DFT results

GaSe (0001) (P$\bar{6}$m2)/hexagonal K$_{3}$As (0001) stack by r²SCAN+rVV10 → ideal work of separation 0.30 J/m2, closest atomic contact across the interface 3.36 Å, potential step due to the interface dipole 1.84 eV
hexagonal NbSi$_{2}$ (0001)/tetragonal Sn (110) stack by r²SCAN+rVV10 → ideal work of separation 2.02 J/m2, closest atomic contact across the interface 2.68 Å, contact potential V$_{c}$ -0.46 eV
P42/nmc ZrO2(001) on Fm-3m MnS(100) by r²SCAN+rVV10 → ideal work of separation 1.50 J/m2, closest atomic contact across the interface 2.04 Å, potential step due to the interface dipole 0.45 eV
cubic MgO (100)/hexagonal BeO (10$\bar{1}$0) stack by r²SCAN+rVV10 → ideal work of separation 0.85 J/m2, closest atomic contact across the interface 1.80 Å, potential step due to the interface dipole -1.70 eV
orthorhombic PbBr$_{2}$ (001)/monoclinic GaTe (20$\bar{1}$) stack by r²SCAN+rVV10 → ideal work of separation 0.20 J/m2, closest atomic contact across the interface 3.57 Å, potential step due to the interface dipole 0.06 eV
TiSi$_{2}$ (001) (Fddd)/cubic InP (110) stack by r²SCAN+rVV10 (remark: this method failed a lab check: work of separation) → ideal work of separation 1.45 J/m2
R-3 CaSnO3(10-14) on R-3m SrCN2(01-12) by r²SCAN+rVV10 → ideal work of separation 1.13 J/m2, closest atomic contact across the interface 2.30 Å, potential step due to the interface dipole 1.57 eV
interface between CoAl (110) and WSi-terminated W$_{5}$Si$_{3}$ (110) by r²SCAN+rVV10 → ideal work of separation 4.20 J/m2, work of adhesion (capped at twice the metal surface energy) 4.20 J/m2, equilibrium wetting angle θ$_{eq}$ 55 deg, interface distance d$_{int}$ 1.91 Å
hexagonal CdS (10$\bar{1}$0)/rhombohedral CaGa$_{2}$As$_{2}$ (11$\bar{2}$0) stack by r²SCAN+rVV10 → ideal work of separation 0.68 J/m2, closest atomic contact across the interface 2.37 Å, potential step due to the interface dipole 0.77 eV
orthorhombic SrCO$_{3}$ (101)/cubic BeSe (100) stack by r²SCAN+rVV10 → ideal work of separation 1.12 J/m2, closest atomic contact across the interface 1.58 Å, potential step due to the interface dipole -2.71 eV
hexagonal MgTe (10$\bar{1}$0)/orthorhombic SnS (100) stack by r²SCAN+rVV10 → ideal work of separation 0.30 J/m2, closest atomic contact across the interface 2.55 Å, potential step due to the interface dipole 1.16 eV
interface between In (101) and ZnF$_{2}$ (110) by r²SCAN+rVV10 (remark: this method failed a lab check: a work of adhesion's change between two substrates) → ideal work of separation 0.51 J/m2, work of adhesion (capped at twice the metal surface energy) 0.51 J/m2, equilibrium wetting angle θ$_{eq}$ 91 deg